Computed values

| compound | space group | system | method | remark | result |
|---|---|---|---|---|---|
| amorphous In-Ga-Zn-O (In:Ga:Zn = 3:1:1) | - | O atom (neighbours In at 2.14 Å (which has 6 O), In at 2.20 Å (6 O), In at 2.20 Å (5 O), In at 2.24 Å (6 O)), defect-free, melt-quenched sample 6, broadened by 1 eV, energy scale aligned to the experimental peak of ZnO | r2SCAN with half a core hole | such values missed their lab check; a learned potential made the glass | O K-edge absorption threshold (taken at a cross-section of 0.25 Mb) 531.71 eV; center of gravity of the O K-edge absorption from 528 to 548 eV 538.07 eV; O K-edge XAS peak position (1st of 2 peaks) 533.9 eV; O K-edge absorption peak energy (2nd of 2 peaks) 538.6 eV |
| F-terminated α-cristobalite SiO₂(101) (4.9 F/nm²) | - | surface Si atom (bonded to F and 3 O, and to N of the adsorbate; 1.2 Å below the adsorbate-free surface's top heavy atom) beside intact adsorbed SiMe2(NMe2)2, adsorbate coverage of 0.61 per nm² | r2SCAN+rVV10 | - | d_Si-F 1.63 Å; minimum Si–O bond length 1.65 Å; longest Si-O bond distance 1.71 Å; bond length between surface Si and adsorbate N 2.04 Å |
| Ga₂O₃ in the amorphous phase | - | Ga atom (with a share of the trapped electrons; neighbours O at 1.85, 1.90 and 1.93 Å; nearest metal Ga at 2.47 Å; 3.62 Å from the defect) at interstitial H (charge -1; as a hydroxyl; nearest metals Ga at 2.4 Å, Ga at 2.4 Å, Ga at 2.6 Å, Ga at 2.6 Å and Ga at 2.6 Å) | r2SCAN | a learned potential made the glass; metals trap two of the electrons; includes a lasting rearrangement of the glass | sphere-projected s population difference for the same atom (defective minus defect-free) 0.09 |
| Ge(110), with one H on each top Ge atom | - | etch step (*Ge)(*GeH)2GeH + H2(g) → (*GeH)2GeH2 + *GeH (H2 breaking the Ge-Ge back bond), 1.36 nm² cell | transition-state theory on r2SCAN+rVV10 | this method missed its lab check on barriers | log₁₀ of the barrier-crossing rate (s⁻¹ per free site) from the gas phase at 25 °C and 1 Torr -38.6; log₁₀ of the barrier-crossing rate (s⁻¹ per free site) from the gas phase at 250 °C and 1 Torr -19.9; log₁₀ of the barrier-crossing rate (s⁻¹ per free site) from the gas phase at 600 °C and 1 Torr -9.9 |
| amorphous GaZnO_x (Ga/Zn = 1/2) | - | Zn atom (bonded to 4 O at 1.91 to 2.06 Å) (the 3rd highest in coupling of 3 such), undefected host, quenched structure no. 4 | LAK on r2SCAN geometries | such values missed their lab check; a learned potential made the glass | zinc-67 quadrupolar coupling C_Q -22.7 MHz |
| thermal ALD of Ni on Ni(111) from Ni(Me-amd)2, then (CH3)3CNH2 | - | doses: 10 Pa for 2 s then 100 Pa for 10 s, with 5 s purges, Me-amd: N,N'-dimethylacetamidinate | a mean-field microkinetic model on r2SCAN+rVV10//rev-vdW-DF2 (worse than guessing on published processes) | this model missed its lab check; the model has no sink for the precursor's carbon, so any that stays limits growth; no growth of Ni, with solid C favoured; that may be false, as this functional puts deposition too far uphill | net Ni GPC at 100 °C 0.00 atoms/nm²; net Ni GPC at 200 °C 0.00 atoms/nm²; net Ni GPC at 300 °C 0.00 atoms/nm²; net Ni GPC at 400 °C 0.00 atoms/nm² |
| GaAs | - | pair made of a Ga-on-As antisite and As-site Te, charge 0, spin 1/2, about Cs symmetry, nucleus: As with 4 Ga at 2.46 to 2.47 Å, 3.99 Å from the atom with the most spin | PBEsol on HSE06 geometries | - | arsenic-75 quadrupolar coupling constant C_Q 17.8 MHz; spin density integrated over the atom's Voronoi cell 0.059 electrons |
| α-Al₂O₃(0001) slab with a fluorinated surface holding 15.3 F per nm² | - | ligand transfer F* + SnCl4 → Cl* + SnFCl3, which hands Cl to a top Al atom (originally bonded to 3 O and 3 F), periodic surface cell, 1.37 nm² in area | transition-state theory on r2SCAN+rVV10 | this method missed its lab check on barriers; a lower path may exist; a surface atom is also pulled from its site; the products lie above the transition state | log10 r (r in s⁻¹ per free site) from the gas phase at 1 Torr, 150 °C -26.9; log10 r (r in s⁻¹ per free site) from the gas phase at 1 Torr, 250 °C -21.4; log10 r (r in s⁻¹ per free site) from the gas phase at 1 Torr, 350 °C -17.6; log10 of the unimolecular rate constant in s⁻¹ at 150 °C, adsorbed state to transition state -19.2; log10 of the unimolecular rate constant in s⁻¹ at 250 °C, adsorbed state to transition state -13.0; log10 of the unimolecular rate constant in s⁻¹ at 350 °C, adsorbed state to transition state -8.9 |
| clean monoclinic ZrO₂(001) | - | ordered monolayer of the carboxylic acid C7H6O2 (R-COOH → RCOO* + H*, R = phenyl, H* on a surface anion), areal density 2.48 nm⁻², 2-molecule supercell | rev-vdW-DF2 | this kind of calculation missed its lab check; such tilts were far too large; includes a rearrangement of the surface | mean tilt angle θ of the tails relative to the surface normal 28.5 degrees |
| Re | P6₃/mmc, No. 194 | free-standing 0.97 nm diameter [2-1-10] nanowire, 14-atom repeat unit | r2SCAN | - | Fermi-level DOS per atom 0.832 states/(eV atom) |
| near-interface N_O in an a-HfO₂/a-InGa₃Zn₂O₈ stack | - | a-InGa₃Zn₂O₈ side, 0.6 Å from interface 1, local coordination 1 Ga + 1 Hf + 1 Zn | r2SCAN | one site in one model; one charge is only metastable; the glass itself may hold the carrier; includes a wider rearrangement of the stack; not converged with the cell's size; the same calculation in HSE06 missed its lab check | Fermi level above the amorphous InGa₃Zn₂O₈ VBM at which charge states +2 and +1 have equal formation energy 1.86 eV; Fermi level above the amorphous InGa₃Zn₂O₈ VBM at which charge states +1 and 0 have equal formation energy 1.99 eV; Fermi level above the amorphous InGa₃Zn₂O₈ VBM at which charge states +1 and -1 have equal formation energy 1.81 eV |
| Ti(NMe2)4 adsorbed on a free monolayer of WS2 | - | molecularly adsorbed at 0.72 per nm² | HSE06-D3//r2SCAN+rVV10 | not checked against measurements | energy of adsorption, negative when adsorption is favorable -1.03 eV |
| reaction RuCp2* → Ru(cyclo[CCHCHCHCH])(Cp)* + H* on Ru(10-15) precovered with 1.8 (Cp) per nm² | - | slab area 1.69 × 10⁻¹⁴ cm² per cell | r2SCAN+rVV10//rev-vdW-DF2 | the same calculation in rev-vdW-DF2 missed its lab check on clean surfaces' barriers; it binds differently on the clean surface | change in transition-state energy from the clean surface, with both energies relative to the gas 1.15 eV |
| the reaction NH3* → NH2* + H* on Al/Cu-terminated η2-CuAl(001) (axes b < c < a) | - | - | RPBE//rev-vdW-DF2 | not checked against measurements | reaction energy for separately adsorbed reactants and products -0.24 eV |
| fluorine-passivated wurtzite ZnO(101̄0) with 11.9 fluorine atoms per nm² | - | ligand transfer F* + CH3COCl → Cl* + CH3COF, which hands Cl to a top Zn atom (originally bonded to 4 F and 1 O), periodic surface cell, 1.34 nm² in area | r2SCAN+rVV10 | the surface is metastable, as it has a lower form | ZPE(TS) − ZPE(separated reactants) 0.00 eV; difference in zero-point vibrational energy between the separated products and the separated reactants 0.02 eV |
| N₂H₄* dissociation to 2 NH₂* on Ir(100) | - | - | rev-vdW-DF2 | - | length of the breaking N-N bond at the TS 1.86 Å; ν_imag of the transition state (magnitude, slab frozen) 328 cm-1; q_Bader(ads) at the TS 0.04 e; ΔE_ZPE‡ for the forward reaction -0.10 eV |
| *Si₃H₈ decomposition to *SiH₃SiH₂ + *SiH₃ over the Si-terminated (110) facet of Mo₃Si already covered by 7.4 Br adatoms per nm² | - | slab area 1.35 × 10⁻¹⁴ cm² per cell | optB88-vdW//rev-vdW-DF2 | not checked against measurements; it may split as it lands; the layer rearranges into a higher form than its reference, and a lower one may exist; an adsorbed state may be short-lived | reaction energy for separately adsorbed reactants and products 0.93 eV |
| AlN | - | pair made of Al-site Hf and Al-site Hf, charge +1, spin 1/2, about Cs symmetry, nucleus: Al with 4 N at 1.88 to 1.89 Å, 3.19 Å from the atom with the most spin, mean of 2 alike | DD-PBE0 on HSE06 geometries | the isotropic part lacks core polarization | ²⁷Al Fermi contact coupling A_iso 14.1 MHz; ²⁷Al dipolar hyperfine coupling b (A_∥ = a_iso + 2b) 0.82 MHz |
| CuAl2 | I4/mcm | randomly placed Si atoms on Al sites, 11.9 per 100 lattice sites, or 18% of the Al sites | PBEsol | - | Fermi-level DOS per atom 0.29 states/(eV atom) |
| aqueous H₂O₂–F⁻ oxidation of the Ge–H bond of Ge(SiH₃)₃–H as a molecular model of SiGe | - | 3 additional explicit water molecules, 1 M preassociated etchant, single-step oxidation | ωB97M-V/SMD//B3LYP-D4 | this method missed its lab check | complexation free energy at 25 °C (reactant complex minus separated reactants) 20.5 kJ/mol; Gibbs free energy change from the separated reactants to the product complex at 25 °C -323.0 kJ/mol |
| Zr | P6₃/mmc, No. 194 | C interstitial, in 1 bar CH₄ + 1 bar H₂, provided no compound precipitates | RPBE on rescaled r2SCAN geometries | the same calculation in r2SCAN missed its lab check on heats of solution; beyond the dilute limit, so only a formal value | base-10 logarithm of the solid solubility of carbon at 100 °C in atoms per matrix atom 14.8; base-10 logarithm of the solid solubility of carbon at 400 °C in atoms per matrix atom 10.6; base-10 logarithm of the solid solubility of carbon at 800 °C in atoms per matrix atom 8.8 |
| amorphous In-Ga oxide (In:Ga = 1:5) | - | Ga atom (bonded to 5 O; 3.65 Å from the defect) at an O vacancy with two H 3.9 and 4.1 Å away (charge 0; as two H on metals; the missing O was bonded to 3 Ga; the metals nearest to the vacant site are Ga at 2.1 Å, Ga at 2.1 Å, Ga at 2.8 Å, Ga at 2.9 Å and Ga at 2.9 Å) | LAK on r2SCAN geometries | such values missed their lab check; a learned potential made the glass; includes a lasting rearrangement of the glass; the sign means little, as η is near 1 | gallium-71 quadrupolar coupling C_Q -11.0 MHz |
| GaN | - | pair made of Ga-site Si and interstitial N, charge state +1, Cs symmetry | HSE06 at r2SCAN's lattice | - | N–N bond length at the defect 1.342 Å; minimum Si-N bond distance at the defect site 1.688 Å |
| acac loss from adsorbed SiCl₂OC(CH₃)(CHC(CH₃)(O)), giving acac* + SiCl₂*, on Co/Si-terminated CoSi₂(110) | - | acac: acetylacetonate | harmonic transition-state theory on rev-vdW-DF2 | this method missed its lab check on barriers | log10 of the forward rate coefficient in s⁻¹ at 200 °C 7.8; log10 of the forward rate coefficient in s⁻¹ at 300 °C 8.7; log10 of the forward rate coefficient in s⁻¹ at 400 °C 9.3; log10 k_b (s⁻¹ per site, unit coverages) at 300 °C 10.4 |